Computed values

| crystal | case | functional | remark | potential energy (relative to the slab at rest and the projectile far away) [eV] |
|---|---|---|---|---|
| clean (100) surface of silicon with buckled dimers in a p(2×2) arrangement | one impact of a neutral 50 eV Ar atom, incident at 75° from the normal, on a line that passes 0.90 Å from Si at the top and 1.96 Å from Si 0.7 Å below the top, slab at 0 K, at the moment of the greatest force on the projectile | r²SCAN+rVV10 on r²SCAN geometries | not checked against measurements; one trajectory, not a mean | 9.36 |
| clean (110)-oriented tungsten surface | one impact of a neutral 15 eV Ar atom, incident perpendicular to a 0 K slab, targeted 0.1 Å from the uppermost W atom, undeflected path passing 0.10 Å from a top W atom and 1.48 Å from one 2.1 Å below the top, at the instant of peak force on the projectile | RPBE on r²SCAN geometries | not checked against measurements; one trajectory, not a mean | 13.64 |
| clean (111)-oriented platinum surface | one impact of a neutral 6.8 eV Xe atom, θ<sub>i</sub> = 45° from the normal, impact parameters b<sub>1</sub> = 1.31 Å and b<sub>2</sub> = 1.61 Å (both top-layer Pt), T<sub>s</sub> = 0 K, at F<sub>max</sub> on the projectile | r²SCAN | not checked against measurements; one trajectory, not a mean | 2.62 |
| clean m-HfO<sub>2</sub>(-111) | one impact of a neutral 50 eV Ar atom, incident along the normal, aimed at a point 0.1 Å from the middle of the widest gap between the top atoms, on a line that passes 0.30 Å from O 2.0 Å below the top and 1.78 Å from Hf 1.5 Å below the top, slab at 0 K, at the moment of the greatest force on the projectile | PBEsol on r²SCAN geometries | not checked against measurements; one trajectory, not a mean | 20.72 |
| graphite (0001) | one impact of a neutral 42 eV Ar atom, incident along the normal, aimed at a point 0.1 Å from the highest C atom, on a line that passes 0.10 Å from C at the top and 1.36 Å from C at the top, slab at 0 K, at the moment of the greatest force on the projectile | PBEsol on r²SCAN geometries | not checked against measurements; one trajectory, not a mean | 19.07 |